r2SCAN predicts that Ir₃InTe₅ (space group #10) has an average volume of indium atoms by Bader partitioning of 20.7 Å^3, an average volume of iridium atoms by Bader partitioning of 21.5 Å^3 and an average volume of tellurium atoms by Bader partitioning of 25.4 Å^3.

r2SCAN+U+rVV10 gives MnRaCl₅ (space group #9) an average volume of radium atoms by Bader partitioning of 30.4 Å^3, an average volume of manganese atoms by Bader partitioning of 9.9 Å^3 and an average volume of chlorine atoms by Bader partitioning of 27.7 Å^3.

r2SCAN predicts that Au₄MnMg₃ (space group #123) has an average volume of magnesium atoms by Bader partitioning of 5.7 Å^3, an average volume of manganese atoms by Bader partitioning of 11.5 Å^3 and an average volume of gold atoms by Bader partitioning of 27.4 Å^3.

r2SCAN+rVV10 predicts that InLaSe₂ (space group #38) has an average volume of lanthanum atoms by Bader partitioning of 21.8 Å^3, an average volume of indium atoms by Bader partitioning of 22.0 Å^3 and an average volume of selenium atoms by Bader partitioning of 30.5 Å^3.